{"compound": "TaIr", "space_group": "Pmma", "system": "(100) surface, 6.9 Å film", "method": "HSE06", "density of states within about 0.2 eV of the Fermi level [states/eV per atom]": 0.853}
{"compound": "TiTaGe", "space_group": "P31m", "system": "neutral Ge vacancy (9-fold site), 27-atom cell, from the pure elements", "method": "PET-OMAD-S (machine-learned potential)", "formation energy [eV]": 3.32}
{"compound": "Fe3 Sn4", "space_group": "C2/m", "system": "neutral interstitial Sn, 28-atom supercell, Fe-rich conditions", "method": "PET-OMat-S (machine-learned potential)", "formation energy [eV]": 1.66}
{"compound": "Ge2 Hf3", "space_group": "P4/mbm", "system": "Na-for-Hf substitution (4-fold site), on 1 of 18 sublattice sites", "method": "PET-OMAD-S (machine-learned potential)", "substitution energy [eV]": 2.16}
{"compound": "Cd8 Se1 Te7", "space_group": "R3m", "method": "PBEsol", "shear modulus (Hill average) [GPa]": 14.22, "Young's modulus (Hill average) [GPa]": 38.36, "elastic constant C11 [GPa]": 65.15, "elastic constant C12 [GPa]": 32.61}
{"compound": "Al1 Fe3 Ga1(10-11) surface", "space_group": "R-3m", "system": "8.3 Å thick", "method": "r2SCAN", "magnetic moment [μB per atom]": 1.43}
{"compound": "Li2OsCl6", "space_group": "R-3", "system": "Zn substituting for Li, 1 in 8", "method": "OFR2", "density of states within about 0.4 eV of the Fermi level [states/eV per atom]": 0.530, "spin polarisation near the Fermi level [%]": -47.80, "net spin moment of the cell [μB]": 5.292, "largest spin moment on one atom [μB]": 1.274}
{"compound": "Ge1 Ir1 Mn1 Ti1", "space_group": "F-43m", "system": "neutral Ge-on-Ir antisite, 32-atom supercell", "method": "TM", "net spin moment of the cell [μB]": 1, "largest spin moment on one atom [μB]": 0.198}
{"compound": "Nb1 Ru3", "system": "(0001)-oriented film, about 9 Å thick, with copper in place of the outermost ruthenium", "method": "HSE06", "work function [eV]": 4.31}
{"compound": "Al5 Co2 Ti1", "space_group": "I4/mmm", "method": "rVV10", "density of states within about 0.4 eV of the Fermi level [states/eV per atom]": 0.492}
{"compound": "La5 Ru1 Sn2(010) surface", "space_group": "Pbam", "system": "12.5 Å thick", "method": "r²SCAN+D3(BJ)+SOC", "work function [eV]": 2.86}
{"compound": "B2 Ti2 V1", "space_group": "P4/mbm", "method": "r2SCAN", "lattice constant a [Å]": 5.931, "lattice constant c [Å]": 3.160}
{"compound": "Al4 Ba2 Ga3 Mg1", "space_group": "P-4m2", "system": "neutral Al vacancy defect (site 3 of 3), 30-atom supercell", "method": "r2SCAN", "mean outward shift of the defect site's first shell of neighbours [Å]": -0.141, "largest shift of a host atom [Å]": 0.556}
{"compound": "Cu2 O8 Ru3(100) surface", "space_group": "C2/m", "system": "14.1 Å thick", "method": "r2SCAN", "work function [eV]": 5.41}
{"compound": "As2 Ge2 Mg2 P1 Sb1", "space_group": "C2", "method": "r2SCAN", "bulk modulus [GPa]": 58}
{"compound": "NpAl4", "space_group": "Imma", "system": "(100) surface, 4.4 Å film", "method": "SOGGA", "remark": "not the ground state", "largest spin moment on one atom [μB]": 3.961}